Simulation summary

We ran r2SCAN on wurtzite beryllium oxide (#186) (-3.6% strain along [1-100], no Poisson relaxation) and found that its directional harmonic mean hole mass ⟨1/m_h*⟩⁻¹ is 1.093 mₑ, its strain energy is 13.87 meV atom⁻¹ and its tension-positive uniaxial stress is -17.68 GPa.
When Rb2SBr4 (#139) is calculated with AM05 (remark: doubtful), the directional harmonic mean hole mass ⟨1/m_h*⟩⁻¹ is 7.243 mₑ.
When CdClI (P21/m) (+3.6% uniaxial strain along [001], other dimensions held) is calculated with r2SCAN+D3(BJ) (remark: doubtful), the directional harmonic mean hole mass ⟨1/m_h*⟩⁻¹ is 0.724 mₑ.
When Mg4HgO5 (#12) is calculated with PBEsol, the directional harmonic mean hole mass ⟨1/m_h*⟩⁻¹ is 2.370 mₑ.
We ran TASK on C17H13F3O5S (#2) (pressure: 2 GPa) and found that its directional harmonic mean hole mass ⟨1/m_h*⟩⁻¹ is 1.923 mₑ.
We ran rVV10 on C6H10N2O4 (Ibam) (at 4 GPa) and found that its directional harmonic mean hole mass ⟨1/m_h*⟩⁻¹ is 4.526 mₑ.
We ran HLE16 on RbHg2ScTe4 (I222) (+0.75% shear strain between [010] and [100]) and found that its directional harmonic mean hole mass ⟨1/m_h*⟩⁻¹ is 2.529 mₑ.
When GaAlP2 (#156) is calculated with LDA, the directional harmonic mean hole mass ⟨1/m_h*⟩⁻¹ is 0.313 mₑ.
We ran HSE06 on Ba3CdO4 (Cmmm) (remark: doubtful) and found that its directional harmonic mean hole mass ⟨1/m_h*⟩⁻¹ is 0.805 mₑ.
When Ga7AlN8 (#8) is calculated with r2SCAN, the directional harmonic mean hole mass ⟨1/m_h*⟩⁻¹ is 0.571 mₑ.
We ran TM on AlSiSbN4 (#146) and found that its directional harmonic mean hole mass ⟨1/m_h*⟩⁻¹ is 1.677 mₑ.
We ran HSEsol+SOC on Ba2Si3O8 (P21) (+1.5% biaxial strain in the (001) plane, other dimensions held) (remark: doubtful) and found that its directional harmonic mean hole mass ⟨1/m_h*⟩⁻¹ is 5.229 mₑ.
We ran M11-L on Mg3HgS4 (#25) (remark: doubtful) and found that its directional harmonic mean hole mass ⟨1/m_h*⟩⁻¹ is 1.055 mₑ.
We ran PBEsol on Ba2PbUO6 (Fm-3m) and found that its directional harmonic mean hole mass ⟨1/m_h*⟩⁻¹ is 1.988 mₑ.
We ran rVV10 on C2As2F12N2Te4 (#14) (pressure: 0.5 GPa) (remark: doubtful) and found that its directional harmonic mean hole mass ⟨1/m_h*⟩⁻¹ is 2.893 mₑ.
We ran PBEsol on HfSeI2 (#160) (remark: doubtful: it relaxed to a cell whose proportions differ from the given one's by over 8%) and found that its directional harmonic mean hole mass ⟨1/m_h*⟩⁻¹ is 1.277 mₑ, its Hill-averaged shear modulus G_H is 9.70 GPa, its E_Hill is 25.16 GPa, its single-crystal elastic constant C11 is 49.94 GPa and its single-crystal elastic constant C12 is 34.16 GPa.
When C3H12AlN (#160) (pressure: 3 GPa) is calculated with LDA (remark: doubtful), the directional harmonic mean hole mass ⟨1/m_h*⟩⁻¹ is 2.696 mₑ.
When C6Br6 (#14) (biaxially strained by +1.5% in the (100) plane) is calculated with rVV10, the directional harmonic mean hole mass ⟨1/m_h*⟩⁻¹ is 1.847 mₑ.
We ran PBEsol on ZnSiPSb (Cc) (on the lattice of ZnSiPAs) and found that its directional harmonic mean hole mass ⟨1/m_h*⟩⁻¹ is 0.200 mₑ, its Hill-averaged shear modulus G_H is 42.96 GPa, its E_Hill is 114.9 GPa, its Poisson's ratio (Hill) is 0.338 and its polycrystalline longitudinal sound velocity is 5.856 km s⁻¹.
When Al2AgAuO4 (#187) is calculated with r2SCAN, the directional harmonic mean hole mass ⟨1/m_h*⟩⁻¹ is 0.483 mₑ.
When orthorhombic tin selenide (#62) ([100]–[010] shear strain: +2.4%) is calculated with LDA (VWN), the directional harmonic mean hole mass ⟨1/m_h*⟩⁻¹ is 0.299 mₑ. Experimentally, unstrained SnSe (orthorhombic, Pnma) has a hole mass of 0.15 m_e (density-of-states).
We ran GAM on Pb2BiInS5 (#36) and found that its directional harmonic mean hole mass ⟨1/m_h*⟩⁻¹ is 0.733 mₑ.
We ran r2SCAN on stannite-type CuMn2InSe4 (I-42m) and found that its directional harmonic mean hole mass ⟨1/m_h*⟩⁻¹ is 0.750 mₑ and its largest local spin magnetic moment μ_spin is 4.354 μ_B.
We ran SG4 on Mg2Be4Se3Te3 (#156) and found that its directional harmonic mean hole mass ⟨1/m_h*⟩⁻¹ is 0.427 mₑ, its Hill-averaged shear modulus G_H is 24.55 GPa, its E_Hill is 64.32 GPa, its single-crystal elastic constant C11 is 94.96 GPa and its single-crystal elastic constant C12 is 34.55 GPa.